First-principles data

Crystal & System & Functional & Remark & Result \\
\hline
α-cristobalite SiO2(101) with 4.9 single silanols per nm² & band of the C-C stretch of CH bonded to two C (mixed with the bend of CH bonded to two C; the highest in wavenumber of 4 such; 2 modes per cell) at the reacting site after the step O-H* + SiPh(OMe)3 → O-SiPh(OMe)2* + MeOH, 1.6 nm² cell & r2SCAN+rVV10 & such values missed their lab check in r2SCAN+rVV10; the product may have lower forms & intensity-weighted mean harmonic frequency 1628 1/cm; harmonic wavenumber after deuteration (H → D) 1592 1/cm \\
Si(100)-(2×1), with one H on each dimer atom & band of the symmetric Hf-Cl stretch of Cl bonded to Hf (one mode per cell) at the reacting site after the step Si-H* + HfCl4 → Si-HfCl3* + HCl, 1.2 nm² cell & DFT-PBEsol & the product may have lower forms & harmonic frequency 374 1/cm \\